| crystal | symmetry | case | theory | remark | result |
|---|---|---|---|---|---|
| Zn4GeTeSe4 | I4/m | - | DFT-PBEsol | - | density of electronic states g(E) within roughly 0.2 eV on either side of the Fermi level 0.162 states/eV per atom |
| Cd₄Cu₂S₅O | C2/m, #12 | at 2.5 GPa | DFT-PBEsol | - | density of electronic states g(E) within roughly 0.4 eV on either side of the Fermi level 0.258 states/eV per atom |
| thortveitite (scandium disilicate) | C2/m, #12 | - | MACE-MPA-0 (machine-learned potential) | - | ΔHf -3.3 eV/atom |
| V₃B₄ | Immm, #71 | - | DFT (r2SCAN) | - | density of electronic states g(E) within roughly 0.2 eV on either side of the Fermi level 0.386 states/eV per atom |
| Y₂LuZn₆Al₆ | Fmmm, #69 | - | hybrid DFT (HSE06) | - | ΘD (elastic) 411.2 K |
| ordered Ge₀.₂₅Sn₀.₇₅S₁.₇₅Se₀.₂₅ | R3m, #160 | - | hybrid DFT (HSE06) | - | calculated bandgap energy 1.5 eV |
| BiCuHf₂N₄ | Cmcm, #63 | - | DFT (r2SCAN) | doubtful: it includes the strain energy of another functional's geometry | ΔHf -0.8 eV/atom |
| Cs₂InCrCl₆ | Fm3̄m, #225 | - | hybrid DFT (HSE06) | not the ground state | calculated density 3.414 g cm⁻³; mean NN distance 2.726 Å; lattice parameter a 10.79 Å; mean first-shell distance at the Cl site 2.368 Å |